Computed values

* Si(100)-(2×1), with one Cl on each dimer atom, surface Si atom (bonded to Cl and 2 Si, and to C of the adsorbate; 1.9 Å below the adsorbate-free surface's top heavy atom; one of 2 alike) beside reacted CH2 (inserted into a surface Si-Si bond), coverage 0.85 per nm²: r2SCAN+rVV10 (remark: other products may be lower) Si-Cl bond distance 2.05 Å, interatomic distance between bonded Si atoms 2.34 Å, bond length between surface Si and adsorbate C 1.86 Å